With r2SCAN with half a core hole, we obtain for an O atom (neighbours Ga at 1.90 Å (which has 4 O), In at 2.15 Å (5 O), In at 2.17 Å (5 O)) in a-In–Ga–Zn–O with cation ratio In:Ga:Zn = 10:1:1 (quenched, defect-free, sample ID 7, 1 eV broadening applied, energy calibrant: measured ZnO peak) (remark: not checked against measurements; a learned potential made the glass) a X-ray absorption cross-section σ at O K-edge peak 1 of 3 of 1.07 Mb, an absolute height of the 2nd of 3 peaks in the oxygen K-edge absorption spectrum of 1.08 Mb and an O K-edge XANES peak cross-section (peak 3 of 3) of 0.43 Mb.